DFT results

Crystal	Symmetry	Theory	Result
InBiO3	Pnma, #62	DFT-r2SCAN	net moment 0.0 μB per atom
1% tensile-strained H–Si2–Cl slab at a sheet hole density of 16.5×10¹² cm⁻²	-	LDA (charged gate)	Stark shift of the gap -29 meV; gate voltage -1.67 V; capacitance-equivalent thickness 1.70 nm